Simulation summary

Q: What does GGA-PBE give for a neutral missing Sn atom (next to 4 Si) in ordered Sn<sub>0.3</sub>Ge<sub>0.3</sub>Si<sub>0.4</sub> (space group #8) (supercell size: 30 atoms, reference: pure elements) (remark: doubtful: it includes the strain energy of another functional's geometry)?
A: The defect formation enthalpy ΔH<sub>f</sub> is 0.25 eV.

Measurements on GaF3 (R-3c) find a refractive index of 1.438 (at 589 nm).
Q: What does GGA-PBEsol give for GaF3 (space group Pm-3m)?
A: The average high-frequency dielectric constant is 2.161, the n<sub>∞</sub> (orientational average) is 1.470 and the birefringence Δn (n<sub>e</sub> − n<sub>o</sub>) is 0.000.